v2-sregTM gives a neutral vacancy on the Sb sublattice (V$_{Sb}$) (4-fold site) in CaNiSb$_2$ in P4/nmm (32-atom cell) a mean density of states in a window of roughly ±0.4 eV centred on E$_F$ of 0.591 states/eV per atom. LAK gives a Pt-for-Cu substitution (Pt$_{Cu}$) in Cu$_3$Sn in P6$_3$/mmc (16.7% Pt) a mean density of states in a window of roughly ±0.4 eV centred on E$_F$ of 0.327 states/eV per atom. r2SCAN+rVV10 predicts that a Cd-for-Mn substitution (Cd$_{Mn}$) in Mn$_2$Co$_4$AlGe in R$\bar{3}$m (1 in 8) has a mean density of states in a window of roughly ±0.4 eV centred on E$_F$ of 0.512 states/eV per atom, a spin polarization around the Fermi energy of 13.26 %, a M$_{tot}$ per cell of 36.7 Bohr magnetons and a maximum local spin moment of 3.208 Bohr magnetons. DFT (r2SCAN) predicts that an As-for-Ge substitution (As$_{Ge}$) (next to 3 Ge and 1 Sn) in Sn$_7$Ge$_4$Si$_3$ in Cm (1 in 12) has a mean density of states in a window of roughly ±0.4 eV centred on E$_F$ of 0.137 states/eV per atom. DFT (PBEsol) predicts that a neutral Ag vacancy in Co2AgCu in I4/mmm (36-atom cell) has a mean density of states in a window of roughly ±0.4 eV centred on E$_F$ of 1.137 states/eV per atom, a spin polarization around the Fermi energy of -73.27 %, a M$_{tot}$ per cell of 31.28 Bohr magnetons and a maximum local spin moment of 1.782 Bohr magnetons. hybrid DFT (HSE06) predicts that W$_3$Mo$_8$ in C2/m has a mean density of states in a window of roughly ±0.4 eV centred on E$_F$ of 0.420 states/eV per atom. hybrid DFT (HSE06) predicts that a neutral vacancy on the Co sublattice (V$_{Co}$) in Y$_2$Co$_2$Zn in P4/mbm (30-atom cell) has a mean density of states in a window of roughly ±0.4 eV centred on E$_F$ of 0.527 states/eV per atom, a spin polarization around the Fermi energy of -12.84 %, a M$_{tot}$ per cell of 10.12 Bohr magnetons and a maximum local spin moment of 1.750 Bohr magnetons. TM gives Ru$_3$Al$_2$Ge in P2/m a mean density of states in a window of roughly ±0.4 eV centred on E$_F$ of 0.580 states/eV per atom. hybrid DFT (HSE06) predicts that a Se-for-P substitution (Se$_{P}$) (7-fold site) in Sc$_2$Ru$_{12}$P$_7$ in P$\bar{6}$ (1 in 14) has a mean density of states in a window of roughly ±0.4 eV centred on E$_F$ of 0.279 states/eV per atom. DFT (PBEsol) predicts that Ta4Cr7Mo in P2/m (far pair) has a mean density of states in a window of roughly ±0.4 eV centred on E$_F$ of 1.055 states/eV per atom and a defect–defect interaction energy (negative if attractive) of -0.009 eV. DFT (PBEsol) gives a Co-for-Ni substitution (Co$_{Ni}$) (12-fold site) in CeNi$_9$Si$_2$ in I4$_1$/amd (1 in 18) a mean density of states in a window of roughly ±0.4 eV centred on E$_F$ of 1.148 states/eV per atom. DFT (PBEsol) gives a neutral Mn vacancy in MnRh in Pm-3m (32-atom cell) a mean density of states in a window of roughly ±0.4 eV centred on E$_F$ of 0.866 states/eV per atom, a spin polarization around the Fermi energy of 68.73 %, a M$_{tot}$ per cell of 58.45 Bohr magnetons and a maximum local spin moment of 3.431 Bohr magnetons. r2SCAN+rVV10 predicts that Fe$_3$PtPd$_3$Ni$_5$ in Pm has a mean density of states in a window of roughly ±0.4 eV centred on E$_F$ of 0.634 states/eV per atom, a spin polarization around the Fermi energy of -55.05 % and a maximum local spin moment of 3.425 Bohr magnetons. v2-sregTM predicts that CuTeSe in P2$_1$3 has a mean density of states in a window of roughly ±0.4 eV centred on E$_F$ of 0.637 states/eV per atom. hybrid DFT (HSE06) gives Cd substituting for Sn in Sc6PtSn2 in P31m (1 in 12) a mean density of states in a window of roughly ±0.4 eV centred on E$_F$ of 0.783 states/eV per atom. DFT (PBEsol) predicts that Sr3Zn6Al3Si2Ge in C2 has a mean density of states in a window of roughly ±0.4 eV centred on E$_F$ of 0.233 states/eV per atom and an enthalpy of mixing ΔH$_{mix}$ from the Imm2 end members SrZn$_2$AlSi and SrZn$_2$AlGe of 0.365 meV per atom. hybrid DFT (HSE06) gives BaSrCu2Ge6 in Amm2 a mean density of states in a window of roughly ±0.4 eV centred on E$_F$ of 0.194 states/eV per atom, a maximum phonon frequency at Γ (simulation cell) of 216.1 cm^-1 and an enthalpy of mixing ΔH$_{mix}$ from the I4mm end members SrCuGe$_3$ and BaCuGe$_3$ of 1.809 meV per atom. DFT (r2SCAN) predicts that Mn4Co3 in R-3 has a mean density of states in a window of roughly ±0.4 eV centred on E$_F$ of 0.795 states/eV per atom, a spin polarization around the Fermi energy of 56.95 % and a maximum local spin moment of 3.634 Bohr magnetons. vdW-DF2 predicts that ZrTi$_2$Pt$_9$ in P$\bar{3}$m1 has a mean density of states in a window of roughly ±0.4 eV centred on E$_F$ of 0.661 states/eV per atom. DFT (PBEsol) gives Ga substituting for Ti in Ti4Co7Ge6 in Im-3m (1 in 8) a mean density of states in a window of roughly ±0.4 eV centred on E$_F$ of 0.743 states/eV per atom. DFT (PBEsol) predicts that a Ge-for-Ga substitution (Ge$_{Ga}$) (6-fold site) in Ni$_6$Ga$_8$Al in R$\bar{3}$ (1 in 16) has a mean density of states in a window of roughly ±0.4 eV centred on E$_F$ of 0.277 states/eV per atom. hybrid DFT (HSE06) gives neutral Ru on the Hf site (Ru$_{Hf}$) in Sc$_2$HfRu$_3$ in P$\bar{3}$m1 (36-atom cell) a mean density of states in a window of roughly ±0.4 eV centred on E$_F$ of 0.430 states/eV per atom. hybrid DFT (HSE06) predicts that a Zn-for-Nb substitution (Zn$_{Nb}$) in A15 triniobium aluminide in Pm$\bar{3}$n (1 in 24) has a mean density of states in a window of roughly ±0.4 eV centred on E$_F$ of 0.748 states/eV per atom. DFT (r2SCAN) gives Ti$_4$InGeN$_2$ in P$\bar{6}$m2 a mean density of states in a window of roughly ±0.4 eV centred on E$_F$ of 0.530 states/eV per atom. DFT (PBEsol) gives In$_2$Ga$_2$N$_3$As in P3m1 a mean density of states in a window of roughly ±0.4 eV centred on E$_F$ of 0.077 states/eV per atom. DFT (PBEsol) gives In$_3$Ga$_3$N$_4$As$_2$ in Cm a mean density of states in a window of roughly ±0.4 eV centred on E$_F$ of 0.092 states/eV per atom. mBEEF gives neutral Pt on the Mg site (Pt$_{Mg}$) in Cu3Au-type MgPt$_3$ (32-atom cell) a mean density of states in a window of roughly ±0.4 eV centred on E$_F$ of 0.781 states/eV per atom. hybrid DFT (HSE06) predicts that a neutral vacancy on the Mo sublattice (V$_{Mo}$) (site 1 of 3) in Mo$_3$MnGa$_2$C$_2$ in P3m1 (32-atom cell) has a mean density of states in a window of roughly ±0.4 eV centred on E$_F$ of 0.301 states/eV per atom, a spin polarization around the Fermi energy of 5.87 %, a M$_{tot}$ per cell of 9.973 Bohr magnetons and a maximum local spin moment of 3.102 Bohr magnetons. DFT (r2SCAN) predicts that a neutral vacancy on the Ga sublattice (V$_{Ga}$) (10-fold site) in LaFe$_2$Ga$_9$ in P6/mmm (24-atom cell) has a mean density of states in a window of roughly ±0.4 eV centred on E$_F$ of 0.509 states/eV per atom. BLYP gives a W-for-Ga substitution (W$_{Ga}$) in D019 Mn$_3$Ga in P6$_3$/mmc (1 in 6) (remark: not the ground state; doubtful) a mean density of states in a window of roughly ±0.4 eV centred on E$_F$ of 1.204 states/eV per atom, a spin polarization around the Fermi energy of -12.70 %, a M$_{tot}$ per cell of 52.83 Bohr magnetons and a maximum local spin moment of 3.012 Bohr magnetons. r2SCAN-L predicts that a neutral vacancy on the Pd sublattice (V$_{Pd}$) (11-fold site) in NbPd$_5$Zn in P4/mmm (28-atom cell) has a mean density of states in a window of roughly ±0.4 eV centred on E$_F$ of 0.275 states/eV per atom. DFT (r2SCAN) predicts that ScMn$_4$Al$_8$ in C2/m has a mean density of states in a window of roughly ±0.4 eV centred on E$_F$ of 0.567 states/eV per atom.